First-principles data

Crystal	Symmetry	System	Functional	Remark	CBM effective mass [m_e]	measured
trigonal MgZnSSe	P3m1	-	rSCAN	-	0.21	-
orthorhombic tantalum pentoxide	Cmmm	biaxial ε∥ = -1.5%, (010) plane	LAK	doubtful	0.44	-
Al4P2AsSb	Pmm2	-	PBE+D3	-	0.27	-
trigonal Li2CuI3	P-3m1	-	PW91	-	0.48	-
rhombohedral perovskite potassium niobate	-	biaxial ε∥ = +2%, (0001) plane	PBEsol	-	0.71	-
monoclinic HfZrGe2O8	P2	-	PBEsol	-	0.47	-
tetragonal Na2TaNbO6	P4/m	biaxial ε∥ = +2%, (001) plane	PBE	doubtful	0.42	-
rhombohedral KNbS3	R3m	-	r²SCAN	-	0.43	-
rhombohedral ScIn2AlO6	R3	+2% [1-100] uniaxial strain	PBEsol	doubtful: the differences between the cells may be largely numerical noise or rounding	0.32	-
W3MoSe8	Pmm2	-	GLLB-SC	doubtful	0.71	-
rhombohedral InAgBr2	R3m	-	PBEsol	doubtful	0.62	-
orthorhombic SnGeSeTe	Pmn21	+1.5% uniaxial deformation along [100], cell otherwise fixed	rev-vdW-DF2	doubtful	0.23	-
LaGdCu2O4	C2/m	-	PBE	doubtful	9.18	-
Ca2AgInO4	P4/mmm	-	PBE	-	0.34	-
orthorhombic Cd3MgS2Se2	Cmm2	-	PBEsol	-	0.13	-
tetragonal Sr2CaHf3O9	P4/mmm	-	r²SCAN	-	0.50	-
rhombohedral ScAl2InO6	R3	-	rSCAN	-	0.44	-
rhombohedral hafnium germanate	R-3m	-	PBEsol	-	0.73	-
Al2BN3	P3m1	at 6 GPa	r²SCAN	doubtful	0.65	-
tetragonal niobium oxytrichloride	P42/mnm	-	rSCAN	-	1.08	-
trigonal MgZn4O5	P3m1	+2% [1-100] uniaxial strain	PBEsol	-	0.19	-
tetragonal copper aluminum disulfide	I-42d	with the lattice vectors of CuAlSe2	PBE	-	0.16	unstrained CuAlS2 (I-42d): electron mass = 0.12 m_e (single crystal, exciton reflectivity analysis)
orthorhombic WMo3S8	Pmm2	biaxial ε∥ = +3%, (010) plane	rev-vdW-DF2	-	0.61	-
monoclinic WMo3S3Te5	Pm	3 GPa	GLLB-SC	-	0.54	-
rhombohedral InScZnO4	R3m	12 GPa	LDA	-	0.28	-
trigonal HfSnS3Se	P3m1	+1.2% [1-100] uniaxial strain	PBE	doubtful	0.45	-
rhombohedral Li2BiNbO6	R3	biaxial ε∥ = +1%, (10-10) plane	PBE	doubtful	0.79	-
Zn4SSe2Te	Pmm2	+1% uniaxial strain along [100]	GLLB-SC	-	0.14	-
trigonal In3GaTe4	P3m1	biaxial ε∥ = -3%, (0001) plane	PBE+D3	doubtful	0.09	-
monoclinic Al2Ga2P3As	Pm	1 GPa	GLLB-SC	-	0.31	-
rhombohedral LaBiAl2O6	R32	-	PBEsol	-	0.32	-
trigonal Mo2SeTe3	P3m1	-2.25% (0001) biaxial strain, out-of-plane dimension fixed	PBE+D3(BJ)	-	0.40	-